Computed values

Q: What does rev-vdW-DF2 give for NH2NH adsorbed on Ru(10-11)?
A: The d(N_ads–Ru_surf), shortest is 2.10 Å, the d(N–H) in the adsorbate is 1.03 Å and the r(N–N) within the adsorbate is 1.45 Å.